According to PBEsol+SOC, the (11-20) surface plane of BaGdO2 (#166) (5.3 Å slab) has a work function of 2.44 eV.